Calculated properties

The initial uptake of MoCl5 after the inhibitor butanethiol (100 Pa; a layer with a one-molecule gap in each cell wherever it stays) on a-MoO<sub>3</sub> (4.1 OH/nm², model of Mo native oxide) vs. a-SiO<sub>2</sub> (4.1 OH/nm²) (under 10 Pa of precursor) was studied in transition-state theory on HSE06-D3(BJ)//r²SCAN+rVV10 (no better than guessing on published processes) (remark: r2SCAN+rVV10 missed its lab check on sticking probabilities; first steps on ideal surfaces, not a film's selectivity; one patch of a glass that a learned potential made; the limits are for a further step that takes 1 s or no time; the slab has a lower form; this approach missed its lab check on selectivity; uptake on SiO2 may be too low; uptake on oxidised Mo is rough), where its log₁₀ of uptake rate on oxidized Mo over SiO<sub>2</sub> (lower limit, 250 °C) equals -4.7, its log₁₀ of uptake rate on oxidized Mo over SiO<sub>2</sub> (lower limit, 400 °C) equals -3.8, its upper limit of log10 of the uptake rate on oxidised Mo over that on SiO<sub>2</sub> at 250 °C equals -2.3 and its upper limit of log10 of the uptake rate on oxidised Mo over that on SiO<sub>2</sub> at 400 °C equals -2.0.